Calculated properties

According to r2SCAN+rVV10, 3R-MoSeS (R3m) has a rms displacement along one axis at 298 K (Mo) of 0.067 Å, a rms displacement along one axis at 298 K (Se) of 0.076 Å and a rms displacement along one axis at 298 K (S) of 0.077 Å.
At the r2SCAN+rVV10 level, chalcopyrite-ordered In0.5Ga0.5As shows a thermal expansion at 300 K (a) of 6.1 ppm/K, a thermal expansion at 300 K (b) of 6.1 ppm/K and a thermal expansion at 300 K (c) of 5.3 ppm/K.
According to DFT-r2SCAN, lanthanum vanadate (LaVO4) (I41/a) (T = 300 K) has a frequency below which heat is carried in 100 nm grains (50%) of 83 cm-1 and a frequency below which heat is carried in 100 nm grains (90%) of 300 cm-1.
At the DFT-r2SCAN level, VSbO4 (P21/c) shows a rms displacement along one axis at 0 K (V) of 0.036 Å, a rms displacement along one axis at 0 K (Sb) of 0.027 Å and a rms displacement along one axis at 0 K (O) of 0.052 Å.
At the r2SCAN+U level, Mg2MnNb2O8 (C2/c) (at 600 K) shows a frequency below which heat is carried (50%) of 72 cm-1 and a frequency below which heat is carried (90%) of 358 cm-1.
At the DFT-r2SCAN level, LuNi2Al3 (P6/mmm) shows a plasma energy of 4.3 eV, a root mean square Fermi speed of 0.54 ×10⁶ m/s, a states of both spins at Fermi level of 0.38 per eV per atom, an electron phonon coupling lambda of 0.24, a transport electron phonon coupling of 0.24 and a phonon energy below which half of the transport coupling lies of 20 meV.
At the DFT-r2SCAN level, beta-mercury tetraborate (remark: signs depend on the cell's orientation) shows an electrons' part of the Pockels coefficient (r13) of 1.19 pm/V, an electrons' part of the Pockels coefficient (r23) of 1.69 pm/V, an electrons' part of the Pockels coefficient (r33) of -1.26 pm/V, an electrons' part of the Pockels coefficient (r42) of 1.71 pm/V and an electrons' part of the Pockels coefficient (r51) of 1.18 pm/V.
At the DFT-r2SCAN level, potassium periodate (KIO4) (I41/a) (T = 300 K) shows a lattice thermal conductivity within one 100 nm grain (a) of 1.1 W/(m K), a lattice thermal conductivity within one 100 nm grain (b) of 1.1 W/(m K) and a lattice thermal conductivity within one 100 nm grain (c) of 1.1 W/(m K).